Simulation summary

compound & space group & case & method & remark & result & measured \\
\hline
V₅CoPt₄ & P4/mmm, no. 123 & (110)-oriented surface, 3.8 Å film & r2SCAN & - & mean nearest-neighbour (NN) spacing 2.458 angstrom; film thickness t from the outermost nuclear positions 1.847 angstrom; shortest interatomic distance 2.281 angstrom & - \\
Sn₃GeCSi₇ & Cm, no. 8 & - & PET-OMat-S (machine-learned potential) & doubtful: the cell and its end members may not have kept one structure & ΔE_mix vs. Cm Sn₃Ge₂Si₇ and Cm Sn₃C₂Si₇ 70.96 meV per atom & - \\
Fe2CoAuN & P4/mmm & - & PBEsol & - & magnetic moment per atom 1.20 μB per atom & - \\
Ge₃SiC & Cm, no. 8 & - & MACE-MPA-0 (machine-learned potential) & without LO-TO splitting & highest phonon wavenumber at q = 0 (without LO–TO splitting) 558 cm⁻¹ & - \\
magnesium selenate (MgSeO₄) & I-4, no. 82 & (100)-oriented surface, 5.4 Å film & HSE06 & - & computed Eg^dir 5.749 eV & - \\
SrRuRhP2 & I-4m2 & Hf substituting for Sr, 1 in 5 & LDA & doubtful: it includes the strain energy of another functional's geometry & substitution energy 1.78 eV & - \\
Ti₃NbSi₂ & Fmm2, no. 42 & - & PET-OMat-S (machine-learned potential) & - & bulk modulus B 152 GPa & - \\
RuAgBi₂O₆ & R3, no. 146 & neutral interstitial hydrogen (Hᵢ), 30-atom cell, from the pure elements & r²SCAN+rVV10 & - & formation energy E_f -0.46 eV & - \\
BaCu2Si & Pmmn & (010) surface, 13.1 Å film & HSE06 & - & computed energy band gap 0.00 eV & - \\
LaCuZnGa₂ & I-4m2, no. 119 & - & r2SCAN & - & lattice parameter along the a axis 4.287 angstrom; c-axis lattice parameter 10.30 angstrom & - \\
ordered Ta₀.₅Nb₀.₅C & R3m, no. 160 & - & r2SCAN & - & computed energy band gap 0.00 eV & - \\
Sr₂Pt₃AuGa₄ & C222, no. 21 & substitutional aluminum impurity at the gallium site (Al_Ga) (site 2 of 3), 1 in 12 & r²SCAN+SOC & doubtful: it includes the strain energy of another functional's geometry & substitution energy -0.31 eV & - \\
Y₃Ag₂Si₄ & C2/m, no. 12 & - & r2SCAN & - & volume per atom 20.2 Å^3/atom & - \\
RbKNaReO₄ & I-4, no. 82 & - & PBEsol & doubtful: the cell and its end members may not have kept one structure & ΔE_mix vs. I-4 RbK₂ReO₄ and I-4 RbNa₂ReO₄ -11.76 meV per atom & - \\
TiV₃ & Cmcm, no. 63 & (001)-oriented surface, 4.2 Å film & HSE06 & - & vacuum work function 3.73 eV & - \\
BaCo₂F₆ & P-31m, no. 162 & (11-20)-oriented surface, 10.6 Å film & r2SCAN & - & ionization potential 5.27 eV & - \\
LaYIrZn & F-43m & - & HSE12s & - & average DOS within approximately ±0.4 eV of the Fermi level 0.458 states/eV per atom & - \\
Ta₂PtPd₄ & C2/m, no. 12 & (100)-oriented surface, 13.3 Å film & HSE06 & doubtful: it includes the strain energy of another functional's geometry & surface formation energy 2.21 J/m² & - \\
B8 aluminum arsenide & - & substitutional tellurium impurity at the arsenic site (Te_As), 1 in 18 & PBEsol & doubtful & average DOS within approximately ±0.4 eV of the Fermi level 0.181 states/eV per atom & - \\
PdAl5 & I4/mcm & Ni substituting for Pd, 1 in 8 & HSE06 & - & average DOS within approximately ±0.4 eV of the Fermi level 0.219 states/eV per atom & - \\
MgHgZn₂S₄ & R3m, no. 160 & (11-20)-oriented surface, 9.8 Å film & HSEsol & - & computed Eg^dir 2.637 eV & - \\
La₂Pd₃Zn₆ & P-62m, no. 189 & (10-10)-oriented surface, 13.2 Å film & HSE06 & - & vacuum work function 3.52 eV & - \\
In2Ga2SSe3 & P1 & As substituting for S (site 2 of 2), 1 in 4 & LDA & doubtful & total magnetic moment per cell 0.000 μB; max. atomic spin moment ms 0.000 μB & - \\
SnS & P4/nmm & (001) surface, 17.2 Å film & MVS & - & ionization potential 4.56 eV & SnS (Pnma): ionisation energy 4.71 eV (single crystal, 300 K, XPS) \\